DFT results

LAK on r²SCAN geometries run on low-density amorphous InGaZnO4 (4.75 g/cm³), O atom (bonded to 1 In and 2 Ga at 1.86 to 2.23 Å), quenched structure 2, no defects (remark: such values missed their lab check; a learned potential made the glass) finished: ¹⁷O quadrupole coupling C_Q (eQV_zz/h) = 3.86 MHz